## Ti₃GaC₂ MAX phase
PBEsol results
bulk modulus B: 173 GPa

## orthorhombic NiPSe [Pmn2₁]
MACE-MPA-0 (machine-learned potential) results
bulk modulus B: 105 GPa

## trigonal Ba₃Hf₂PbO₉ [P3̄m1]
PBEsol0 results
bulk modulus B: 169 GPa

## tetragonal LiIn₂SbS₂ [I4̄m2]
PBEsol results
bulk modulus B: 38 GPa

## tetragonal Ca₂Zn₂OSe₂F₂ [I4/mmm]
PBEsol results
bulk modulus B: 77 GPa

## orthorhombic BaPbHf₂O₆ [Imm2]
r2SCAN results
bulk modulus B: 160 GPa

## SrNbNiAs2 [I-4m2]
PET-OMat-S (machine-learned potential) results
bulk modulus B: 67 GPa

## PdSn2 [Fm-3m]
PET-OMAD-S (machine-learned potential) results
bulk modulus B: 87 GPa

## tetragonal Cs₃RbMg₄Bi₄ [I4mm]
PBEsol results
bulk modulus B: 18 GPa

## tetragonal SrAgO₂ [P4/mmm]
PBEsol results
bulk modulus B: 106 GPa

## monoclinic K₃Sc₃Te₅Se [Cm]
HSE06 results
bulk modulus B: 33 GPa

## cubic Tl₄SbBi₃ [P4̄3m]
HSE12s results
bulk modulus B: 33 GPa

## Cs5AgI4 [I4/mmm]
PBEsol results
bulk modulus B: 9 GPa

## monoclinic Ir₄Cu₅Pd [P2/m]
PBEsol results
bulk modulus B: 243 GPa

## cubic Ni₃PtSi₈ [Pm3̄m]
PET-OMAD-S (machine-learned potential) results
bulk modulus B: 150 GPa

## monoclinic Ga₃InAsSb₂P [Pm]
PBEsol results
bulk modulus B: 58 GPa

## tetragonal Ba₅Bi₂O₂ [P4/mmm]
PBEsol results
bulk modulus B: 40 GPa

## tetragonal SrAuGe₃ [I4mm]
SevenNet-0 (machine-learned potential) results
bulk modulus B: 62 GPa

## rhombohedral ZnHgSi₂O₆ [R3]
PBEsol results
bulk modulus B: 236 GPa

## CaPtAl3 [I4mm]
PBEsol results
bulk modulus B: 84 GPa

## trigonal PdCd₂ [P3̄m1]
PBEsol results
bulk modulus B: 89 GPa

## cubic Lu₆AlGaN₂ [Fm3̄m]
HSE06 results
bulk modulus B: 103 GPa

## orthorhombic Pb₂Ge₃ [Imma]
PBEsol results
bulk modulus B: 45 GPa

## monoclinic TiHfTaGe₆ [P2]
SevenNet-0 (machine-learned potential) results
bulk modulus B: 119 GPa

## orthorhombic BaCaCuAg [Amm2]
PBEsol results
bulk modulus B: 30 GPa

## monoclinic LuSbI₆ [C2]
optB88-vdW results
bulk modulus B: 12 GPa

## tetragonal Al₃N₂P [I4̄m2]
PBEsol results
bulk modulus B: 146 GPa

## cubic MgLu₃C [Pm3̄m]
PET-OMAD-S (machine-learned potential) results
bulk modulus B: 79 GPa

## rhombohedral MoV₂C₂ [R3̄m]
PBEsol results
bulk modulus B: 257 GPa

## MoRu3Ge2 [P4/mmm]
LDA results
bulk modulus B: 283 GPa

## MgTl2SiS4 [I-42m]
PBEsol results
bulk modulus B: 35 GPa

## orthorhombic ordered Si₀.₅Ge₀.₁₂₅Sn₀.₃₇₅ [Amm2]
PBEsol results
bulk modulus B: 64 GPa